DFT results

1. RbLu(NH2)4 (C2/c): r2SCAN electron mass parallel to the b-axis 0.45 mₑ, effective electron mass at 4° to the a direction 0.46 mₑ, electron effective mass at 4° from the normal to the ab plane 0.49 mₑ
2. HfNb5 intermetallic (Cmmm): r2SCAN V/N 19 A^3/atom